Q: What does ωB97M-V//ωB97X-D3(BJ) give for gaseous MoCl3(PMe3)⁺ (cation of: trichloro(trimethylphosphine)molybdenum)?
A: The lowest-energy spin multiplicity is 3.

Task: estimate the r2SCAN+rVV10 result for polar orthorhombic (Pca21) ZrO2 with Sr on 6.25% of the cation sites and compensating vacancies on 3.12% of the O sites (biaxially strained (-2%) (001) film, one Zr30Sr2O62 special quasi-random supercell, monodomain state, direction 1 the long axis and direction 3 the polar axis, with P measured from fluorite) (remark: not checked against measurements; functionals disagree widely).
Answer: 33 component of the piezoelectric stress tensor e -1.14 C m⁻²

Task: estimate the PBE0-D3(BJ) result for the gas-phase reaction Pd(MeCp)(allyl) → Pd(MeCp) + allyl (remark: not checked against measurements).
Answer: BDE at 298 K 292.5 kJ/mol and reaction entropy at 298 K and 1 bar 206 J/(mol K)

Task: estimate the hybrid DFT (HSE06) result for interstitial Ga in beta-Ga2O3 (space group C2/m) (in its lowest form at each charge) (remark: it may have changed its form; not checked against measurements).
Answer: formation energy at -2% (001) biaxial strain relative to the unstrained crystal, charge state +1, Fermi level at the valence band maximum 565 meV

Q: What does transition-state theory on r2SCAN+rVV10 give for bis(2,4-dimethylpentadienyl)ruthenium adsorbed on a full inhibitor layer of bis(dimethylamino)dimethylsilane (bound by SiMe2(NMe2)2 + H* → SiC4H12N* + C2H7N; 2.1 per nm²) on amorphous SiO2 with 4.1×10¹⁴ OH/cm² (in-plane cell area 1.45 nm²) (remark: not checked against measurements; one patch of a glass that a learned potential made; the slab has a lower form; with estimated vibrations)?
A: The activation energy of non-dissociative desorption at 250 °C (Arrhenius) is 0.76 eV, the log10 of the prefactor of molecular desorption in s⁻¹ at 250 °C is 18.9, the log10 of the molecular desorption rate constant in s⁻¹ at 150 °C is 9.9, the log10 of the molecular desorption rate constant in s⁻¹ at 250 °C is 11.6 and the log10 of the molecular desorption rate constant in s⁻¹ at 350 °C is 12.8.

Q: What does vdW-DF2 give for CH3I on clean Cu(111) (molecularly adsorbed at 1.14 per nm²) (remark: the same calculation in r2SCAN+rVV10 missed its lab check)?
A: The adsorption energy, negative when adsorption is favourable is -0.36 eV.

Task: estimate the hybrid DFT (HSE06) result for Al_Zn–Li_Zn in monoclinic InGaZnO4 (IGZO) (space group P2/m) (cation-ordered cell, minimum-energy defect configuration for every charge state) (remark: the supercell may bias an open shell's anisotropy; not checked against measurements).
Answer: formation energy shift per percent of tensile biaxial (001) strain, q = +1, at EF = EV 137 meV/% and slope of defect formation energy vs. tensile strain, uniaxial stress along [100], charge +1, Fermi level at the valence band edge 31 meV/%

Q: What does PBEsol with a finer k-mesh on r2SCAN+rVV10 geometries give for a shorted capacitor of wurtzite Al0.67Sc0.33N (0001) between Ti-ended TiN(111) electrodes (10 cation planes thick, ordered alloy with zigzag chains of the rarer cation, rock-salt TiN strained to fit the film, abrupt single-domain model) (remark: the same calculation in r2SCAN+rVV10 missed its lab check; the electrode is strained by up to 5.6%; includes any change in the interface's bonding)?
A: The ΔφBn on switching P from pointing toward the electrode to pointing away from it is -0.99 eV.

Q: What does PBEsol on r2SCAN geometries give for Au_i migration in cubic TiC (titanium carbide) (space group Fm-3m) (remark: not checked against measurements)?
A: The migration energy for three-dimensional diffusion is 4.44 eV, the transition-state solution energy of Au, highest saddle, vs. elemental bulk Au is 11.86 eV, the relative energy of the true interstitial configuration, referenced to the most stable configuration with the atom on a host site is 4.13 eV and the activation energy for migration as a true interstitial, with no stop on a host atom's site is 0.68 eV.

Task: estimate the HSE06-D3(BJ)//r2SCAN+rVV10 result for the etch step (*N)2SiF2 + H2O(g) → (*N)SiF2(OH) + *NH (H2O breaking the Si-N back bond; once the site has reacted with 1 HF; the site also has a dative bond to *NH) on a-Si3N4 surface at coverages of 4.3 nm⁻² for NH2 and 4.3 nm⁻² for NH (at the Si that starts bonded to F at 1.64, F at 1.68, N at 1.86, N at 1.96 and N at 1.97 Å, whose 1.96 Å bond breaks, 1.16 nm² cell) (remark: one patch of a glass that a learned potential made; one site of one small amorphous model; the surface is metastable, as it has a lower form).
Answer: calculated energy gap Eg of the thin slab with its surface states prior to the reaction 4.63 eV, vacuum-referenced highest occupied eigenvalue of the slab prior to the step -5.87 eV and lowest unoccupied orbital energy of the initial slab on the absolute vacuum scale -1.24 eV

Task: estimate the ωB97M-V//ωB97X-D3(BJ) result for the gas-phase reaction Al(CH3)3 + cyclo[NHSiH2NHSiH2] → Al(cyclo[NSiH2NHSiH2])(CH3)2 + CH4 (second reactant: a molecular model of a silazane ring of two Si; surface modeled: silicon nitride) (remark: not checked against measurements; a structure keeps a stray imaginary mode).
Answer: enthalpy of reaction at 298 K -122.4 kJ/mol, ΔG of reaction at 100 °C and 1 bar -111.5 kJ/mol, ΔG of reaction at 200 °C and 1 bar -107.8 kJ/mol, ΔG of reaction at 300 °C and 1 bar -103.8 kJ/mol and ΔG of reaction at 400 °C and 1 bar -99.6 kJ/mol

Task: estimate the PBEsol on r2SCAN geometries result for interstitial Zn in WN (space group Pm-3m) (remark: not checked against measurements).
Answer: solution energy of Zn relative to bulk Zn 1.61 eV